Calculated properties

Compound, Symmetry, Case, Functional, Remark, Result
NbAl3, No. 139, "Na at the Al position, most stable of the symmetry-inequivalent sites", PBEsol on r2SCAN geometries, not checked against measurements, dissolution energy of Na with elemental bulk Na and Al as reference states 2.57 eV
Ta, Im-3m, Fe on Ta's site, RPBE on r2SCAN geometries, not checked against measurements, E_sol(Fe) vs. bulk Fe 0.11 eV
HfN, No. 225, "Sc at the Hf position, element-rich limits at μi = μi(pure element) or where a vacancy formation energy reaches zero, other compounds neglected", optB86b-vdW on r2SCAN geometries, not checked against measurements, "solution energy of Sc under Hf-rich conditions, relative to bulk Sc -1.26 eV; solution energy of Sc under N-rich conditions, relative to bulk Sc -2.92 eV"
TiSi2, No. 63, Cr at the Ti position, RPBE on r2SCAN geometries, not checked against measurements, dissolution energy of Cr with elemental bulk Cr and Ti as reference states 1.88 eV
amorphous MgSiO3, -, "one H2O molecule, at one cell's lowest site, centred 2.22 Å from the nearest atom of the undisturbed glass, closest contact H to O 1.68 Å", r2SCAN+rVV10, "not checked against measurements; a learned potential made the glass; for the intact gas, which may also react with the glass", "E_sol (vs. free gas, < 0 if bound) -1.40 eV; vibrational zero-point contribution to the solution energy E_sol 0.13 eV"
NbC, No. 225, Mn at the Nb position, RPBE on r2SCAN geometries, not checked against measurements; the ideal crystal is unstable in this method, dissolution energy of Mn with elemental bulk Mn and Nb as reference states 2.27 eV
an extra Na atom in amorphous Hf41Si11N48, -, "relaxed from the largest voids, mean over sites", PBEsol on r2SCAN geometries, not checked against measurements; a learned potential made the glass, solution energy with bulk sodium as the reference state 0.37 eV
Ti_i in amorphous LaAlO3, -, "defect charge +2, EF at mid-gap, mean over cells (lowest-energy site in each)", r2SCAN, not checked against measurements; a learned potential made the glass, solution energy with bulk titanium as the reference state -1.81 eV; solution energy relative to an isolated Ti atom -6.45 eV
WC, No. 187, "Au at the C position, element-rich limits at μi = μi(pure element) or where a vacancy formation energy reaches zero, other compounds neglected", PBEsol on r2SCAN geometries, not checked against measurements, "solution energy of Au under W-rich conditions, relative to bulk Au 9.27 eV; solution energy of Au under C-rich conditions, relative to bulk Au 9.76 eV"
Ta2N, No. 162, "In at the N position, lowest-energy inequivalent site, rich limits bounded by the elemental phases or spontaneous vacancy formation, competing compounds not considered", r2SCAN, not checked against measurements, "solution energy of In under Ta-rich conditions, relative to bulk In 7.36 eV; solution energy of In under N-rich conditions, relative to bulk In 10.44 eV"
an extra Pd atom in amorphous Cu50Ta50, -, "relaxed from the largest voids, mean over sites", RPBE on r2SCAN geometries, not checked against measurements; a learned potential made the glass, solution energy with bulk palladium as the reference state -0.12 eV; solution energy at the transition state of the lowest-barrier hop (bulk Pd reference) 1.10 eV
RuTi, Pm-3m, "Y on Ti's site, rich limits set by the pure elements or spontaneous vacancies, ignoring other compounds", optB86b-vdW on r2SCAN geometries, not checked against measurements, "solution energy of Y under Ru-rich conditions, relative to bulk Y 0.17 eV; solution energy of Y under Ti-rich conditions, relative to bulk Y 1.70 eV"
HfC, No. 225, Zn at the C position, r2SCAN, not checked against measurements, solution energy of Zn relative to bulk Zn and diamond 3.99 eV
Au_i in amorphous Al2O3, -, "defect charge +2, EF at mid-gap, mean over cells (lowest-energy site in each)", DD-PBE0 on r2SCAN geometries, not checked against measurements; a learned potential made the glass, solution energy relative to an isolated Au atom 0.98 eV
VN, P-6m2, "Zn on V's site, rich limits set by the pure elements or spontaneous vacancies, ignoring other compounds", optB86b-vdW on r2SCAN geometries, not checked against measurements; a structure wasn't relaxed in its final electronic state, "solution energy of Zn under V-rich conditions, relative to bulk Zn 4.80 eV; solution energy of Zn under N-rich conditions, relative to bulk Zn 2.07 eV"
B_i in amorphous Ru72B28, -, "relaxation started from the biggest holes in the network, averaged over sites", RPBE on r2SCAN geometries, not checked against measurements; a learned potential made the glass, solution energy with bulk boron as the reference state -0.67 eV; solution energy at the transition state of the lowest-barrier hop (bulk B reference) 0.31 eV